Computed values

We ran r2SCAN on BiNiZr2 (P21/m) and found that its unscreened plasma frequency is 2.61 eV, its r.m.s. Fermi speed is 2.87 ×10⁵ m/s, its ρ_0λ product is 21.8 ×10⁻¹⁶ Ω m², its minimum unscreened plasma frequency is 1.70 eV, its maximum plasma frequency is 3.41 eV and its ρλ product along the best axis is 13.0 ×10⁻¹⁶ Ω m².
We ran r2SCAN shifted to the HSE06 gap on Rb2Ni2CoS4 (Fmmm) and found that its n (E ∥ a, λ = 589 nm) is 2.72, its refractive index for 589 nm light polarised parallel to the b-axis is 2.71 and its refractive index for 589 nm light polarised parallel to the c-axis is 2.39.
We ran r2SCAN on RbFeTaSe3 (P21/m) and found that its per-atom electron population of the occupied Se(4p) states is 4.7 and its DOS-weighted average of E − E_VBM over occupied Se 4p states is -3.76 eV.
When C14H24Cu2O18 (P-1) is calculated with r2SCAN+rVV10, the depth of the other spin channel's band edge below the valence band maximum is 0.05 eV and the onset of opposite-spin states above the bottom of the conduction band is 0.92 eV.